DFT-r2SCAN run on low-density non-crystalline InGaZnO4 (mass density 5.24 g/cm³), O atom (bonded to 2 In and 1 Zn; 1.82 Å from the defect) at interstitial H (charge -1; as a hydroxyl; nearest metals Zn at 2.5 Å, In at 2.7 Å, In at 2.9 Å, Zn at 3.0 Å and In at 3.4 Å) (remark: not checked against measurements; a learned potential made the glass; the structure isn't a minimum in HSE06; it may ionize in a larger cell; metals trap two of the electrons, and in HSE06 such forms are almost never as stable as charge +1; without the cell's charged background, about 0.2 eV higher per unit of positive charge; with the core hole its sign may differ) finished: O 1s binding energy shift without final-state effects, relative to the O average in the defect-free film = -0.19 eV, initial-state contribution to the O 1s binding energy shift, referenced to the same atom with no defect present = 0.08 eV